When diamond-structure Si (Fd-3m) in which O replaces 1.56% of the atoms (N_O = 7.7×10²⁰ cm⁻³) (periodic array of neutral dopants, at the undoped r2SCAN lattice, second-lowest competing form, site symmetry -43m) is calculated with r2SCAN meta-GGA (remark: not checked against measurements), the energy relative to the preferred form with site symmetry mm2 is 0.87 eV, the average O nearest-neighbor distance is 2.150 Å and the displacement of the O atom from its ideal lattice site is 0.00 Å. When 2H-MoSe2 (P63/mmc) with Tc on 4.17% of the Mo sites (6.7×10²⁰ cm⁻³) (bulk layered crystal, periodic array of neutral dopants, at the undoped r2SCAN+rVV10 lattice, lowest competing form, site symmetry -6m2) is calculated with r²SCAN+rVV10 (remark: not checked against measurements), the energy relative to the preferred form with site symmetry mm2 is 0.06 eV, the average Tc nearest-neighbor distance is 2.506 Å, the displacement of the Tc atom from its ideal lattice site is 0.00 Å and the total magnetic moment per dopant is 0.81 μB.